Simulation summary

| crystal | space group | system | functional | remark | result |
|---|---|---|---|---|---|
| [Hf(C2H3O2)(OH)4(H2O)]⁻ dissolved in water | - | octahedral, singlet, ligand bound by 1 carboxyl O; ligand, in any protonation state: acetate | ωB97M-V/SMD//B3LYP-D4 with no outer waters | - | HOMO eigenvalue -10.214 eV; LUMO energy (may be a diffuse state) 0.800 eV; solvation free energy (continuum model) -308.9 kJ mol⁻¹; dipole moment about the center of mass 6.31 D |
| gas-phase dissociation CuH(acac)⁻ → Cu(acac)⁻ + H | - | acac: acetylacetonato | ωB97M-V//ωB97X-D3(BJ) | not checked against measurements; the double hybrid and the other functionals disagree | 0 K dissociation energy 3.52 eV |
| glassy InGaZnO4 | - | Ga atom (bonded to 5 O; 2.79 Å from the defect) at an O vacancy holding one H (charge +1; as H on metal; the missing O was bonded to 1 In, 1 Ga and 1 Zn; nearest metals Ga at 2.0 Å, In at 2.3 Å, Zn at 2.5 Å, Ga at 2.8 Å and Ga at 3.2 Å) | r²SCAN | not checked against measurements; a learned potential made the glass; without the cell's charged background, about 0.2 eV higher per unit of positive charge; with the core hole its sign may differ | Ga 1s XPS binding energy shift (initial-state approximation) referenced to the mean of all Ga sites in the defect-free film 0.25 eV; initial-state chemical shift of the Ga 1s XPS binding energy from the same atom's defect-free value 0.14 eV |
| MgF2 (110) | - | reaction Mg* + F* + Sn(acac)2(g) → Mg(acac)* + SnF(acac)(g) at a top Mg atom (originally bonded to 5 F), lateral cell area of 1.58 nm² | rev-vdW-DF2//r2SCAN+rVV10 | not checked against measurements | ΔE_rxn for the ligand-uptake step -0.48 eV |
| the aqueous conversion of [Ba(C2H6O7P2)(H2O)6] (capped square antiprismatic, singlet, ligand bound by 1 alcohol OH and 2 phosphoryl O, protonated at coordinated alcohol O and phosphoryl O ×2) to [Ba(C2H6O7P2)(H2O)7] (capped square antiprismatic, singlet, ligand bound by 2 phosphoryl O, protonated at alcohol O and phosphoryl O ×2) | - | balanced by liquid water; ligand, in any protonation state: 1-hydroxyethane-1,1-diphosphonate | ωB97M-V/SMD//B3LYP-D4 with 12 explicit outer waters and a learned potential's vibrations | not checked against measurements; unsure by about 10 kJ/mol | standard Gibbs energy change (ΔG°, 25 °C) 36.0 kJ mol⁻¹ |
| bare copper(111) | - | tetrakis(dimethylamido)hafnium adsorbed on a full inhibitor layer of butyl(dimethylamino)dimethylsilane (bound by SiMe2(nBu)(NMe2) → SiC8H20N* + ½ H2; 1.3 per nm²), 1.48 nm² supercell, gas pressure 10 Pa | transition-state theory on optB88-vdW//r2SCAN+rVV10 | not checked against measurements; with estimated vibrations | log10 of the equilibrium site occupancy (fraction of sites) by the intact molecule at 250 °C, neglecting reactions -5.6 |
| wurtzite gallium nitride | P63mc, #186 | (H_{i} + N_{i}) complex, charge +1, C1 symmetry, local vibrational mode: the highest of 7, mainly a stretch of N-H | r²SCAN | - | v = 0 → 1 transition wavenumber in this mode's one-dimensional anharmonic potential 2984 cm⁻¹; first-overtone band position including anharmonicity 5770 cm⁻¹; ν_anh(0→1) with D replacing H 2216 cm⁻¹; anharmonic isotopic frequency ratio ν_H/ν_D 1.347; relative anharmonic shift from the harmonic wavenumber -6.0 % |
| diamond-cubic germanium | Fd-3m, #227 | (S_{Ge} + V_{Ge}) complex, at the measured lattice, charge -2, atom: S with 3 Ge at 2.41 to 2.42 Å, part of the defect | r2SCAN ΔSCF | such values missed their lab check, which had only other elements; one k-point can split like atoms by about 0.3 eV; less sure, as charge may have moved towards the hole | S 2p binding energy minus that of sulfur substituting for germanium in charge state 0 0.03 eV; core-hole screening contribution to the S 2p binding-energy shift with respect to substitutional S_Ge with charge 0 0.06 eV |
| loss of a C atom from COH* to the W(110) surface, leaving OH* + C* | - | - | RPBE//rev-vdW-DF2 | - | energy barrier for the surface reaction from the adsorbed initial state 0.83 eV |
| a-SiO2 with an OH site density of 4.1 sites/nm² | - | reaction [C4H7O2]* + Ru(tmm)(CO)3 → [C4H7O2]Ru(tmm)(CO)2* + CO (Ru(tmm)(CO)3 = tricarbonyl(trimethylenemethane)ruthenium) at a full inhibitor layer of butanoic acid (bound by nPrCOOH + OH* → C4H7O2* + H2O; 3.4 per nm²), less one molecule per cell,, 1.45 nm² supercell, gas pressure 10 Pa | transition-state theory on rev-vdW-DF2//r2SCAN+rVV10 | not checked against measurements; an unconfirmed saddle; one patch of a glass that a learned potential made; the slab has a lower form; with estimated vibrations | common logarithm of the forward reaction rate coefficient (per second, from the adsorbed state) at 250 °C -3.7 |
| amorphous In-Ga-Zn oxide (In:Ga:Zn = 5:1:6) | - | O atom (bonded to 1 In, 1 Ga and 2 Zn; 2.95 Å from the defect) at interstitial H (charge +1; as a hydroxyl; nearest metals Zn at 2.5 Å, Zn at 2.6 Å, In at 2.7 Å, In at 3.0 Å and Zn at 3.3 Å) | r²SCAN | such values missed their lab check; a learned potential made the glass | electric quadrupole coupling constant C_Q of the O-17 nucleus -1.33 MHz; EFG tensor asymmetry 0.58 |
| fluorinated (010)-oriented beta-phase Ga2O3, fluorine areal density 11.6×10¹⁴ cm⁻² | - | reaction Ga(CH3)2* + F* → Ga vacancy + GaF(CH3)2(g) at a top Ga atom (originally bonded to 3 F and 2 O), lateral cell area of 1.37 nm² | ωB97M-V//r2SCAN+rVV10 | not checked against measurements; a state may be metastable; the surface is metastable, as it has a lower form | etch product desorption energy 3.18 eV |
| monoclinic (P21/c) HfO2 with Y on 6.25% of the cation sites, compensating vacancies on 1.56% of the O sites and uncompensated vacancies on 3.12% of the O sites | - | stress-free, one quasi-random Hf30Y2O61 cell | r2SCAN+rVV10 | - | Y effective coordination number 6.3; average length of bonds to Y 2.239 angstrom; Hf effective coordination number 6.4; average length of bonds to Hf 2.121 angstrom; O effective coordination number 3.4; average length of bonds to O 2.127 angstrom |
| amorphous In-Ga-Zn-O (In:Ga:Zn = 1:1:2) | - | Zn atom (bonded to 4 O at 1.89 to 2.44 Å), defect-free, melt-quenched sample 5 | r2SCAN with semicore states | such values missed their lab check; a learned potential made the glass | C_Q (e²qQ/h) of ⁶⁷Zn 44.5 MHz |
| single Cu adatom on Ta(110) with 0.25 ML Zn substituted into the top layer | - | - | RPBE | not checked against measurements; the added element's arrangement is assumed | hopping barrier along the easiest diffusion direction 0.410 eV; adatom–surface atom exchange barrier, E_ex 0.730 eV |
| bare Mo(110) | - | W atom (bonded to 6 C, and to Mo of the surface) of intact adsorbed W(CO)6, coverage 0.89 per nm² | r2SCAN on r2SCAN+rVV10 geometries | partly dissociated, with a bond stretched by over 18% | Bader atomic charge q(W) in the electronic ground state 1.35 e; q_Bader(W) with the core hole (hole charge included) 0.98 e; increase in the adsorbate's Bader electron population with the core hole (an overestimate of the charge transfer) 1.00 |